Calculations on tetragonal Cr4WNb5 in P4/mmm, #123 with PBEsol yield a crystallographic density D_x of 9.595 g/cm3, a mean NN distance of 2.669 Å, a unit cell dimension a of 3.094 Å, a c-axis length of 15.48 Å and an average distance from the Cr site to its 8 nearest neighbors of 2.665 Å.
Calculations on CaYCo2Ga in Imm2 with r2SCAN yield a crystallographic density D_x of 5.744 g/cm3, a mean NN distance of 2.571 Å, a unit cell dimension a of 3.959 Å, a unit-cell parameter b of 5.350 Å, a c-axis length of 8.642 Å and an average distance from the Co site to its 10 nearest neighbors of 2.786 Å.
Calculations on monoclinic Ti2Ni3Co3Nb4 in Pm, #6 with r2SCAN yield a crystallographic density D_x of 8.364 g/cm3, a mean NN distance of 2.500 Å, a unit cell dimension a of 4.929 Å, a unit-cell parameter b of 7.687 Å, a c-axis length of 4.948 Å and an interaxial angle β in the conventional cell of 119.7 °.
With r2SCAN, we obtain for tetragonal Au4Ni4Zr in I4/mmm, #139 a crystallographic density D_x of 13.91 g/cm3, a mean NN distance of 2.615 Å, a unit cell dimension a of 8.083 Å, a c-axis length of 4.070 Å and an average distance from the Ni site to its 12 nearest neighbors of 2.731 Å.